First-principles data

Ta2AsPO10 in No. 115 by SevenNet-0 (machine-learned potential) (remark: doubtful: the cell and its end members may not have kept one structure) -> energy of mixing from TaPO5 and TaAsO5 in the P4/nmm structure 14.51 meV/atom